Relaxed structures from a DFT study of Sn on Ga's site at the Ga core of the 30° Shockley partial in GaAs (F-43m)

They can include metastable forms and reference structures, such as a clean host or a free molecule. Learned potentials proposed many of the starting structures, and made any amorphous part.

The defect in the dipole's cell (As288Ga287Sn, charge +1), relaxed in r2SCAN:
576
Lattice="21.4436 -19.6645 0.9696 20.3312 19.6645 -0.8532 0 0 16.0337" pbc="T T T"
As 12.494 9.401 -0.362
Ga 28.722 10.224 -0.286
As 17.196 6.13 -0.185
As 24.149 6.122 -0.152
Ga 19.516 6.938 -0.152
Ga 26.455 6.936 -0.205
As 19.49 9.392 -0.164
As 26.426 9.387 -0.209
Ga 14.831 10.199 -0.235
Ga 21.807 10.205 -0.158
As 14.864 12.666 -0.208
Ga 17.26 3.679 -0.119
Ga 24.214 3.67 -0.098
As 21.808 12.66 -0.122
Ga 17.199 13.48 -0.132
Ga 24.119 13.476 -0.15
As 24.141 15.931 -0.075
Ga 22.021 0.399 0.044
As 17.266 15.939 -0.044
Ga 19.601 16.782 -0.019
As 12.969 -0.458 0.142
Ga 15.214 0.412 0.052
Ga 26.846 -2.854 0.236
Ga 12.988 -2.919 0.288
As 31.508 -3.636 0.377
Ga 10.73 -6.306 0.471
Ga 31.609 -6.129 0.495
As 10.758 -3.897 0.477
As 8.392 -7.008 0.597
Ga 6.104 -2.901 0.721
Sn 33.987 -2.803 0.859
As 6.143 -0.427 0.86
Ga 3.906 0.443 0.967
As 41.232 -0.42 1.1
Ga 38.95 0.427 1.162
As 4.222 2.885 1.204
As 34.162 -0.22 1.278
Ga 6.583 3.685 1.268
As 6.636 6.142 1.369
Ga 34.489 3.757 1.509
As 34.527 6.196 1.536
Ga 8.981 6.923 1.558
Ga 11.326 10.236 1.619
As 11.427 2.807 1.682
As 32.184 3.016 1.68
As 13.689 6.128 1.721
Ga 29.905 6.999 1.673
As 29.89 9.437 1.695
As 9.584 -0.623 1.764
Ga 13.743 3.671 1.797
As 27.62 6.135 1.791
Ga 16.018 6.939 1.805
As 16.003 9.397 1.784
As 22.962 9.388 1.842
Ga 18.329 10.208 1.838
Ga 25.271 10.201 1.804
As 25.264 12.652 1.836
As 18.432 2.855 1.909
As 25.379 2.856 1.91
Ga 20.743 3.67 1.919
Ga 27.674 3.681 1.851
As 20.679 6.122 1.861
Ga 22.991 6.935 1.853
As 18.345 12.666 1.875
Ga 20.666 13.486 1.893
As 23.214 -0.42 2.047
As 30.03 -0.404 1.952
Ga 25.511 0.405 2.009
As 20.717 15.942 1.979
Ga 23.034 16.775 1.959
As 16.276 -0.417 2.113
Ga 11.767 0.394 2.075
Ga 18.573 0.407 2.068
As 18.734 -16.779 2.208
Ga 21.049 -15.952 2.176
As 21.039 -3.686 2.19
Ga 16.408 -2.869 2.216
Ga 23.348 -2.87 2.192
As 21.108 -13.499 2.251
Ga 16.501 -12.665 2.312
Ga 23.429 -12.683 2.262
As 16.502 -10.217 2.335
As 23.449 -10.227 2.29
Ga 18.812 -9.404 2.291
Ga 25.772 -9.417 2.334
As 18.788 -6.953 2.274
As 25.762 -6.959 2.307
Ga 21.099 -6.138 2.257
As 14.116 -3.705 2.307
As 28.03 -3.683 2.288
Ga 14.156 -6.158 2.352
Ga 28.085 -6.14 2.382
Ga 9.558 -3.011 2.408
Ga 30.334 -2.809 2.355
Ga 32.122 0.695 2.422
As 30.446 -10.264 2.485
Ga 11.875 -9.44 2.467
As 11.861 -6.998 2.496
As 32.788 -6.946 2.543
Ga 7.235 -6.201 2.615
As 7.253 -3.757 2.67
Ga 7.497 0.413 2.747
Ga 35.138 -6.206 2.762
Ga 37.607 -2.872 2.949
As 35.255 -3.739 2.954
As 2.838 -0.425 2.977
Ga 0.557 0.425 3.038
As 37.798 -0.423 3.148
Ga 35.527 0.399 3.28
As 7.797 2.826 3.26
As 35.621 2.878 3.468
Ga 10.171 3.583 3.609
As 10.164 6.069 3.594
Ga 33.378 6.994 3.563
Ga 31.076 3.861 3.699
As 31.047 6.271 3.683
Ga 12.492 6.923 3.7
As 12.494 9.4 3.651
Ga 28.735 10.224 3.719
As 14.926 2.852 3.845
As 28.838 2.865 3.844
As 17.19 6.123 3.825
Ga 26.462 6.948 3.801
As 19.491 9.391 3.844
As 26.432 9.399 3.798
Ga 14.829 10.204 3.779
As 14.854 12.67 3.816
As 21.915 2.853 3.933
Ga 17.252 3.668 3.893
Ga 24.216 3.671 3.909
As 24.158 6.124 3.854
Ga 19.512 6.936 3.857
Ga 21.809 10.208 3.85
As 21.819 12.665 3.885
Ga 17.188 13.482 3.883
Ga 24.134 13.486 3.857
As 24.185 15.945 3.931
Ga 22.057 0.403 4.042
Ga 28.901 0.386 3.984
As 17.253 15.94 3.989
Ga 19.581 16.778 4
As 19.764 -0.418 4.063
As 26.62 -0.421 4.057
Ga 15.056 0.408 4.087
As 22.188 -16.78 4.174
Ga 17.589 -15.952 4.234
Ga 24.517 -15.951 4.185
As 17.576 -3.691 4.217
As 24.521 -3.693 4.221
Ga 19.876 -2.869 4.185
As 12.732 -0.437 4.198
As 17.642 -13.498 4.3
As 24.585 -13.497 4.269
Ga 19.953 -12.679 4.265
Ga 26.917 -12.686 4.333
As 19.966 -10.224 4.292
Ga 22.282 -9.41 4.29
As 15.327 -6.963 4.341
As 22.263 -6.956 4.271
Ga 17.63 -6.142 4.28
Ga 24.581 -6.146 4.296
Ga 12.941 -2.886 4.3
Ga 26.832 -2.864 4.259
As 13.049 -10.238 4.439
As 26.949 -10.224 4.352
Ga 15.349 -9.41 4.352
As 29.294 -6.936 4.41
As 31.655 -3.586 4.402
Ga 29.283 -9.412 4.461
Ga 10.671 -6.142 4.488
Ga 31.622 -6.074 4.507
As 10.638 -3.663 4.5
As 8.384 -6.993 4.604
Ga 6.173 -2.902 4.722
As 6.419 -0.439 4.817
Ga 34.017 -2.829 4.901
Ga 4.095 0.417 4.939
Ga 32.245 0.663 4.896
As 41.16 -0.422 5.13
Ga 38.878 0.423 5.21
As 4.251 2.874 5.203
As 34.373 -0.418 5.283
Ga 6.599 3.676 5.261
As 6.647 6.138 5.366
Ga 34.509 3.766 5.495
As 34.535 6.202 5.547
As 32.226 2.99 5.646
Ga 8.987 6.926 5.558
Ga 11.326 10.25 5.625
As 11.385 2.784 5.714
As 13.677 6.11 5.734
Ga 29.899 7.01 5.714
As 29.888 9.445 5.716
Ga 13.723 3.646 5.815
Ga 27.665 3.686 5.83
As 27.615 6.14 5.799
Ga 16.01 6.929 5.814
As 16 9.389 5.792
As 22.96 9.386 5.85
Ga 18.327 10.203 5.845
Ga 25.27 10.196 5.814
As 25.258 12.645 5.85
As 18.437 2.855 5.915
As 25.371 2.856 5.919
Ga 20.747 3.67 5.926
As 20.681 6.122 5.867
Ga 22.993 6.934 5.857
As 18.347 12.661 5.881
Ga 20.668 13.484 5.897
As 30.232 -0.35 5.951
Ga 18.591 0.407 6.04
Ga 25.475 0.405 6.048
As 20.726 15.941 5.979
Ga 23.042 16.781 5.953
As 16.301 -0.422 6.059
As 23.188 -0.423 6.074
As 18.721 -16.781 6.224
Ga 21.038 -15.951 6.189
As 21.035 -3.688 6.205
Ga 16.41 -2.874 6.209
Ga 23.343 -2.872 6.205
As 21.103 -13.497 6.262
Ga 16.506 -12.661 6.321
Ga 23.424 -12.675 6.272
As 16.504 -10.214 6.349
As 23.45 -10.22 6.298
Ga 18.812 -9.403 6.303
Ga 25.776 -9.407 6.344
As 18.786 -6.952 6.288
As 25.773 -6.948 6.314
Ga 14.161 -6.162 6.346
Ga 21.097 -6.139 6.27
As 14.118 -3.71 6.285
As 28.069 -3.66 6.288
Ga 30.39 -2.782 6.323
Ga 11.626 0.382 6.272
Ga 11.875 -9.443 6.442
As 11.865 -7.003 6.437
Ga 28.099 -6.122 6.386
As 30.45 -10.261 6.49
As 32.788 -6.936 6.547
Ga 7.229 -6.214 6.634
Ga 9.525 -3.01 6.625
As 7.227 -3.775 6.716
Ga 35.127 -6.153 6.779
As 35.181 -3.691 6.89
As 2.876 -0.416 6.915
Ga 7.353 0.434 6.947
Ga 37.533 -2.871 6.963
Ga 0.588 0.424 6.994
As 37.709 -0.414 7.203
As 9.518 -0.616 7.256
Ga 35.418 0.454 7.345
As 7.759 2.853 7.288
As 35.602 2.908 7.485
Ga 10.149 3.601 7.631
As 10.155 6.081 7.605
Ga 33.369 7 7.571
Ga 31.079 3.737 7.682
As 31.068 6.186 7.681
Ga 12.488 6.929 7.707
As 12.494 9.405 7.655
Ga 28.721 10.225 7.732
As 28.809 2.889 7.841
As 17.197 6.128 7.832
Ga 26.454 6.937 7.812
As 26.425 9.388 7.808
Ga 14.829 10.209 7.782
As 14.858 12.672 7.81
Ga 28.989 0.447 7.915
As 14.948 2.85 7.851
As 21.91 2.851 7.944
Ga 17.26 3.678 7.898
Ga 24.214 3.671 7.919
As 24.149 6.122 7.865
Ga 19.517 6.938 7.865
As 19.491 9.392 7.852
Ga 21.807 10.205 7.859
As 21.809 12.659 7.895
Ga 17.19 13.486 7.884
Ga 24.119 13.476 7.867
As 24.143 15.93 7.942
As 26.694 -0.409 8.032
As 17.258 15.943 7.971
Ga 19.59 16.781 7.998
As 19.721 -0.417 8.081
Ga 15.214 0.411 8.069
Ga 22.02 0.4 8.061
As 22.196 -16.781 8.173
Ga 17.582 -15.952 8.249
Ga 24.525 -15.954 8.183
As 17.558 -3.686 8.228
As 24.535 -3.685 8.224
Ga 19.861 -2.867 8.194
As 12.969 -0.458 8.158
As 17.64 -13.497 8.311
As 24.589 -13.499 8.269
Ga 19.952 -12.679 8.276
Ga 26.923 -12.696 8.334
As 19.969 -10.224 8.302
Ga 22.285 -9.408 8.3
As 22.27 -6.954 8.279
Ga 17.618 -6.139 8.29
Ga 24.588 -6.139 8.302
Ga 12.988 -2.919 8.305
Ga 26.852 -2.856 8.251
As 13.028 -10.217 8.448
As 26.951 -10.231 8.357
Ga 15.337 -9.409 8.361
As 15.312 -6.959 8.353
As 29.291 -6.938 8.417
As 31.641 -3.586 8.407
Ga 29.282 -9.413 8.467
Ga 10.73 -6.306 8.487
Ga 31.617 -6.069 8.51
As 10.758 -3.897 8.494
As 8.392 -7.007 8.614
Ga 6.105 -2.901 8.737
Ga 33.995 -2.803 8.876
As 6.143 -0.427 8.876
Ga 3.907 0.444 8.983
As 41.228 -0.422 9.116
Ga 38.941 0.417 9.177
As 4.223 2.886 9.221
As 34.16 -0.362 9.296
Ga 6.584 3.686 9.284
As 6.637 6.144 9.386
Ga 34.487 3.754 9.525
As 34.526 6.193 9.554
Ga 8.982 6.926 9.573
Ga 11.326 10.248 9.632
As 11.427 2.807 9.699
As 32.189 3 9.694
As 13.689 6.128 9.736
Ga 29.905 6.999 9.691
As 29.89 9.437 9.712
As 9.584 -0.623 9.781
Ga 13.743 3.671 9.813
As 27.619 6.137 9.808
Ga 16.018 6.939 9.82
As 16.004 9.395 9.796
Ga 25.271 10.201 9.822
As 18.432 2.855 9.926
As 25.378 2.857 9.926
Ga 20.743 3.67 9.936
Ga 27.673 3.683 9.867
As 20.679 6.122 9.878
Ga 22.991 6.935 9.87
As 22.961 9.388 9.86
Ga 18.329 10.209 9.854
As 18.344 12.666 9.889
As 25.264 12.652 9.853
Ga 20.665 13.485 9.909
As 30.039 -0.403 9.969
Ga 25.512 0.405 10.023
As 20.719 15.941 9.99
Ga 23.035 16.775 9.974
As 16.276 -0.417 10.13
As 23.214 -0.42 10.063
Ga 11.767 0.394 10.092
Ga 18.573 0.407 10.085
As 18.733 -16.786 10.226
Ga 21.046 -15.954 10.193
As 21.038 -3.686 10.206
Ga 16.408 -2.869 10.233
Ga 23.347 -2.87 10.205
As 21.108 -13.501 10.268
Ga 16.498 -12.666 10.329
Ga 23.428 -12.684 10.278
As 23.449 -10.228 10.306
Ga 18.811 -9.404 10.308
Ga 25.773 -9.415 10.349
As 18.788 -6.953 10.291
As 25.764 -6.958 10.322
Ga 21.099 -6.138 10.273
As 14.116 -3.705 10.324
As 28.044 -3.679 10.298
Ga 30.359 -2.816 10.322
As 16.502 -10.218 10.352
Ga 14.156 -6.158 10.369
Ga 28.087 -6.135 10.391
Ga 9.559 -3.011 10.425
Ga 32.165 0.661 10.387
As 30.448 -10.26 10.499
Ga 11.875 -9.439 10.485
As 11.861 -6.997 10.513
As 32.792 -6.937 10.548
Ga 7.235 -6.201 10.633
As 7.253 -3.757 10.687
Ga 35.132 -6.155 10.768
As 35.197 -3.694 10.846
Ga 7.497 0.413 10.763
Ga 37.554 -2.883 10.95
As 2.838 -0.425 10.992
Ga 0.558 0.424 11.05
As 37.791 -0.432 11.162
Ga 35.51 0.373 11.256
As 7.797 2.826 11.277
As 35.617 2.859 11.478
Ga 10.171 3.583 11.625
As 10.164 6.069 11.61
Ga 33.377 6.994 11.577
Ga 31.08 3.853 11.708
As 31.049 6.265 11.698
Ga 12.492 6.924 11.714
As 12.495 9.4 11.662
Ga 28.735 10.224 11.737
As 17.19 6.123 11.841
Ga 26.462 6.948 11.818
As 26.431 9.399 11.815
Ga 14.829 10.204 11.787
As 14.856 12.669 11.808
As 14.926 2.852 11.861
As 21.915 2.853 11.95
As 28.838 2.867 11.858
Ga 17.252 3.668 11.91
Ga 24.216 3.671 11.925
As 24.157 6.125 11.871
Ga 19.512 6.936 11.875
As 19.491 9.392 11.86
Ga 21.809 10.208 11.868
As 21.819 12.665 11.901
Ga 17.188 13.482 11.896
Ga 24.134 13.486 11.874
As 24.185 15.945 11.947
Ga 28.901 0.391 11.988
As 17.253 15.941 11.978
Ga 19.581 16.778 12.007
As 19.764 -0.418 12.08
As 26.621 -0.42 12.071
Ga 15.056 0.408 12.104
Ga 22.057 0.403 12.058
As 22.188 -16.781 12.189
Ga 17.58 -15.959 12.247
Ga 24.517 -15.951 12.201
As 17.576 -3.691 12.234
As 24.52 -3.693 12.233
Ga 19.876 -2.869 12.201
As 12.732 -0.437 12.215
As 17.64 -13.502 12.315
As 24.585 -13.497 12.286
Ga 19.951 -12.682 12.28
Ga 26.917 -12.687 12.349
As 19.965 -10.226 12.309
Ga 22.281 -9.411 12.306
As 22.263 -6.957 12.287
Ga 17.63 -6.142 12.296
Ga 24.581 -6.146 12.309
Ga 12.941 -2.886 12.317
Ga 26.831 -2.863 12.259
As 26.949 -10.225 12.367
Ga 15.349 -9.41 12.368
As 15.327 -6.963 12.358
As 29.294 -6.937 12.422
As 31.65 -3.587 12.401
As 13.049 -10.238 12.455
Ga 29.283 -9.412 12.475
Ga 10.671 -6.142 12.505
Ga 31.621 -6.074 12.508
As 10.638 -3.663 12.518
As 8.384 -6.993 12.622
Ga 6.173 -2.902 12.739
Ga 34.021 -2.828 12.823
As 6.419 -0.439 12.834
Ga 32.249 0.661 12.869
Ga 4.095 0.417 12.955
As 41.163 -0.423 13.143
Ga 38.881 0.423 13.209
As 4.251 2.873 13.219
As 34.371 -0.427 13.287
Ga 6.599 3.675 13.278
As 6.647 6.136 13.382
Ga 34.507 3.763 13.496
As 34.534 6.2 13.56
Ga 8.986 6.923 13.574
Ga 11.326 10.239 13.639
As 11.385 2.783 13.73
As 32.227 2.98 13.657
As 13.677 6.11 13.75
Ga 29.9 7.008 13.727
As 29.889 9.443 13.732
Ga 13.723 3.646 13.831
Ga 27.665 3.686 13.844
As 27.615 6.14 13.816
Ga 16.01 6.929 13.829
As 16 9.39 13.804
Ga 25.269 10.196 13.831
As 18.437 2.856 13.932
As 25.371 2.856 13.936
Ga 20.747 3.67 13.943
As 20.681 6.122 13.884
Ga 22.993 6.934 13.875
As 22.96 9.386 13.867
Ga 18.327 10.202 13.861
As 25.258 12.646 13.867
As 18.348 12.661 13.894
Ga 20.669 13.485 13.913
As 30.234 -0.335 13.959
As 20.724 15.942 13.99
Ga 23.041 16.781 13.968
As 16.301 -0.422 14.076
As 23.188 -0.423 14.091
Ga 18.592 0.407 14.057
Ga 25.474 0.404 14.061
As 18.721 -16.782 14.235
Ga 21.038 -15.951 14.203
As 21.036 -3.688 14.221
Ga 16.41 -2.874 14.226
Ga 23.344 -2.872 14.219
As 21.103 -13.498 14.278
Ga 16.505 -12.662 14.334
Ga 23.423 -12.676 14.288
As 23.449 -10.221 14.314
Ga 18.812 -9.403 14.319
As 18.786 -6.952 14.305
As 25.77 -6.951 14.33
Ga 21.097 -6.14 14.286
As 14.119 -3.71 14.302
As 28.048 -3.666 14.299
Ga 30.348 -2.764 14.273
Ga 11.626 0.382 14.288
As 16.504 -10.214 14.365
Ga 25.775 -9.41 14.359
Ga 14.161 -6.162 14.363
Ga 28.096 -6.13 14.394
As 30.448 -10.264 14.505
Ga 11.875 -9.443 14.459
As 11.865 -7.003 14.454
As 32.785 -6.944 14.554
Ga 9.525 -3.01 14.642
Ga 7.229 -6.214 14.651
As 7.227 -3.775 14.733
Ga 35.134 -6.204 14.783
As 35.244 -3.731 14.785
As 2.876 -0.417 14.931
Ga 37.587 -2.863 14.966
Ga 0.589 0.425 15.008
Ga 7.353 0.433 14.964
As 37.727 -0.409 15.216
As 9.517 -0.616 15.272
Ga 35.447 0.473 15.308
As 7.759 2.853 15.305
As 35.606 2.921 15.493
Ga 10.149 3.6 15.648
As 10.154 6.08 15.622
Ga 33.37 6.998 15.584
Ga 31.078 3.735 15.69
As 31.068 6.184 15.695
Ga 12.488 6.926 15.724
Ga 28.984 0.446 15.924
As 14.947 2.85 15.868
As 28.809 2.888 15.857
As 26.691 -0.408 16.049
As 21.911 2.851 15.961
As 19.721 -0.417 16.098
As 22.195 -16.781 16.189
Ga 24.525 -15.955 16.199
As 17.559 -3.686 16.245
As 24.533 -3.686 16.242
Ga 19.862 -2.867 16.211
Ga 17.589 -15.947 16.26
As 17.641 -13.494 16.326
As 24.587 -13.501 16.285
Ga 19.953 -12.678 16.292
As 19.969 -10.223 16.318
Ga 22.285 -9.408 16.316
As 22.27 -6.954 16.296
Ga 17.618 -6.139 16.307
Ga 24.588 -6.14 16.319
Ga 26.921 -12.7 16.351
As 26.946 -10.236 16.374
Ga 15.337 -9.41 16.377
As 15.312 -6.959 16.369
As 29.276 -6.952 16.434
As 13.028 -10.219 16.464
Ga 29.277 -9.427 16.484
